Simulation summary

At the r2SCAN+U level, LaCuZnFeO6 (space group Pc) shows a distance between the nearest iron and oxygen atoms of 1.80 angstrom, a distance between the nearest copper and oxygen atoms of 1.83 angstrom, a distance between the nearest zinc and oxygen atoms of 1.99 angstrom and a distance between the nearest lanthanum and oxygen atoms of 2.29 angstrom. At the r2SCAN+rVV10 level, Ag$_2$CuKTe$_2$ (space group No. 12) shows an average net Bader charge per K atom of 0.80 e, an average net Bader charge per Ag atom of 0.09 e, an average net Bader charge per Cu atom of 0.22 e and an average net Bader charge per Te atom of -0.60 e. At the r2SCAN+rVV10 shifted to the HSE06 gap level, Fr5HBr4 (space group I4/mmm) shows a RI (long-wavelength limit) of 1.67, a high-frequency relative permittivity of 2.78, a real part of the complex refractive index at 589 nm of 1.70, a double refraction at long wavelengths of 0.002, a birefringence at a wavelength of 589 nm of 0.006 and a V$_d$ of 25. According to DFT (r2SCAN), Sc$_3$Si (space group No. 62) has a DOS(E$_F$) of 0.55 per eV per atom. At the DFT (r2SCAN) level, Al$_3$CoSn$_2$Zr$_3$ (space group No. 189) shows a Zr 4d PDOS at E$_F$ (states/eV/Zr atom) of 0.67, a Co 3d PDOS at E$_F$ (states/eV/Co atom) of 0.40, an Al 3p PDOS at E$_F$ (states/eV/Al atom) of 0.10, a Sn 5s PDOS at E$_F$ (states/eV/Sn atom) of 0.006 and a Sn 5p PDOS at E$_F$ (states/eV/Sn atom) of 0.075. According to DFT (r2SCAN), MgNa$_2$PuS$_4$ (space group No. 10) has an average net Bader charge per Na atom of 0.86 e, an average net Bader charge per Mg atom of 1.71 e, an average net Bader charge per Pu atom of 1.97 e and an average net Bader charge per S atom of -1.35 e. At the DFT (r2SCAN) level, CdCeO8V2 (space group I-4m2) shows an electric field gradient V$_{zz}$ at Ce of 6.74 ×10²¹ V/m², a η of the EFG at Ce of 0.00, an electric field gradient V$_{zz}$ at Cd of 5.69 ×10²¹ V/m² and a η of the EFG at Cd of 0.00. According to DFT (r2SCAN), CuTi2(PO4)3 (space group R-3c) has a Ti quadrupolar coupling constant C$_Q$ (absolute value) of 0.607 MHz, a highest Ti NQR frequency of 0.130 MHz, an electric field gradient V$_{zz}$ at P of 0.68 ×10²¹ V/m² and a η of the EFG at P of 0.52. According to r2SCAN+U+rVV10 shifted to the HSE06 gap, Br$_4$CoMg (space group No. 12) has an E$_{onset}$ (direct absorption, α = 1/μm) of 3.90 eV, a theoretical absorption onset energy minus bandgap of 0.23 eV, an E$_{onset}$ (direct absorption, α = 10/μm) of 4.51 eV, a linear absorption coefficient (direct transitions, 589 nm) of 0.00 per μm and an ideal solar cell efficiency η (thickness L = 0.5 μm, direct absorption) of 0.1 %. According to DFT (r2SCAN), ordered Cs$_{0.5}$Rb$_{0.5}$HgF$_4$ (space group No. 82) has an effective mass of electrons of 25.00 m_0. According to DFT (r2SCAN), AgGa$_7$Sr$_2$ (space group No. 115) has a bare plasma frequency ω$_{pl}$ of 4.49 eV, a v$_F$,rms of 7.26 ×10⁵ m/s, a product of resistivity and mean free path of 19.1 ×10⁻¹⁶ Ω m², a lowest plasma frequency ω$_p$ of 3.08 eV, a Drude plasma energy (maximum over directions) of 5.05 eV and a best-axis ρλ of 15.6 ×10⁻¹⁶ Ω m². According to DFT (r2SCAN), simonite As$_3$HgS$_6$Tl has a bandgap (r2SCAN, SOC not included) of 1.84 eV.